hexagonal NbB<sub>2</sub> was studied in LDA, where its density of states within about 0.2 eV of the Fermi level equals 0.327 states/eV per atom and its mean Fermi velocity equals 8.356 10⁵ m/s.
TlYTe<sub>2</sub> (I4/mcm) (on the lattice of ScTlTe2) was studied in WC, where its calculated smallest direct gap equals 0.638 eV.
Within WC, zinc-blende BP (F-43m) (+1.6% biaxial strain in the (001) plane) is found to have an energy relative to the unstrained cell of 7.110 meV/atom and a mean in-plane stress, positive in tension of 5.891 GPa.
Within PET-OMat-S+D3(BJ) (machine-learned potential), GaInS<sub>2</sub> (P-6m2) is found to have a lowest optical phonon at the zone centre (negative if imaginary) of 21.56 cm⁻¹.
TiFe<sub>2</sub>O<sub>5</sub> (Cmc2<sub>1</sub>) (-1.5% uniaxial strain along [100]) was studied in GGA-PBE, where its electron effective mass equals 2.02 electron masses.
TiHfPb<sub>2</sub>O<sub>6</sub> (Fm-3m) was studied in SevenNet-0 (machine-learned potential), where its volume equals 13.4 Å³ per atom.
Al<sub>4</sub>TaTi (Amm2) was studied in PW91, where its formation energy equals -0.30 eV per atom.
In<sub>4</sub>Te<sub>3</sub>S (Cmmm) (+1.6% biaxial strain in the (001) plane) was studied in PET-MAD-S 1.6 (machine-learned potential), where its energy relative to the unstrained cell equals 2.419 meV/atom and its mean in-plane stress, positive in tension equals 0.764 GPa.
Within r²SCAN, Ti<sub>4</sub>CN<sub>3</sub> (Cmmm) (+2% biaxial strain in the (001) plane) is found to have a lattice constant a of 6.154 Å, a lattice constant b of 8.696 Å, a lattice constant c of 2.979 Å, a density of 5.115 g/cm³, a mean distance to the nearest neighbour of 2.138 Å and a shortest distance from Ti to its first shell of neighbours of 2.132 Å.
LiYOSe (P3m1) was studied in GGA-PBE, where its volume equals 19.2 Å³ per atom.
Mo4Se7Te (Cm) (+2% uniaxial strain along [001]) was studied in HSE06@PBE, where its calculated smallest direct gap equals 1.522 eV.
An atomically thin sheet of Sn<sub>2</sub>SSe<sub>3</sub> was studied in GGA-PBEsol, where its mean distance to the nearest neighbour equals 2.647 Å, its height between the outermost atoms equals 3.208 Å, its lattice constant a equals 3.766 Å, its lattice constant b equals 6.515 Å and its mean distance from the Sn site to its 6 nearest neighbours equals 2.675 Å.
AgBGe (P6<sub>3</sub>/mmc) was studied in LDA, where its density of states within about 0.2 eV of the Fermi level equals 0.153 states/eV per atom.
Within PET-MAD-S 1.6+D3(BJ) (machine-learned potential), marcasite-type FeP<sub>2</sub> is found to have a shear modulus (Hill average) of 140.9 GPa, a Young's modulus (Hill average) of 333.4 GPa, a Poisson's ratio (Hill average) of 0.183, a longitudinal speed of sound in a polycrystal of 8.284 km/s, a transverse speed of sound in a polycrystal of 5.162 km/s and an elastic Debye temperature of 733.1 K.
Within HSE06@PBE, Sr<sub>2</sub>Cs<sub>2</sub>Cl<sub>3</sub>I<sub>3</sub> (P-4m2) is found to have a calculated band gap of 4.86 eV.
Within HSE, Ga3Al3PAs5 (P3m1) is found to have a calculated band gap of 1.90 eV.